Computed values

A surface Ti atom (bonded to 5 N, and to S of the adsorbate; 0.1 Å below the adsorbate-free surface's top heavy atom) beside intact adsorbed thiophene on bare TiN(100) (coverage 0.86 per nm²) was studied in PBEsol ΔSCF on r²SCAN+rVV10 geometries (remark: its lab check passed, but had no case like this; its calibration, in a metal, may not carry over), where its binding energy E_b of the titanium 2p3/2 level with respect to the Fermi energy after calibration to one experimental line equals 454.82 eV.
A surface Ti atom (bonded to H and 8 Si, and to Si of the adsorbate; level with the adsorbate-free surface's top heavy atom) beside intact adsorbed trisilylamine on clean C54-TiSi2(001) (θ = 0.64 nm⁻²) was studied in PBEsol ΔSCF on r²SCAN+rVV10 geometries (remark: its lab check passed, but had no case like this; the thin slab distorts; the surface is metastable, as it has a lower form; its calibration, in a metal, may not carry over; at best metastable, as a reacted form is lower; a bond of the surface opens), where its binding energy E_b of the titanium 2p3/2 level with respect to the Fermi energy after calibration to one experimental line equals 453.79 eV.
Within HSE06 ΔSCF on r²SCAN+rVV10 geometries, fluorinated anatase TiO2(101), with 5.2 terminal F and 5.2 bridging F per nm² (remark: its lab check passed, but had no case like this; its calibration, in a metal, may not carry over) is found to have an interior Ti 2p3/2 BE (depth ≈ 8 Å, vs. E_vac, one-point calibration to experiment) of 465.60 eV.
A Ti atom (bonded to 5 N at 2.00 to 2.12 Å and 1 O at 2.18 Å; bonded to the added O; 2.1 Å into the electrode from the electrode's outer plane) at O on N's site (4.2 Å into the electrode from the electrode's outer plane) in a stack of metal-insulator-metal stack of monoclinic (010) HfO2 with (001) TiN electrodes and an additional oxygen dose of 3.7 × 10¹⁴ atoms/cm² was studied in LAK ΔSCF on r²SCAN geometries (remark: atoms' shifts narrowly missed their lab check; one small model of the interface), where its binding energy of the titanium 2p3/2 core level from the Fermi energy, calibrated using one experimental line equals 455.00 eV and its Ti 2p core-level shift relative to the mean binding energy inside the defect-free electrode equals 0.17 eV.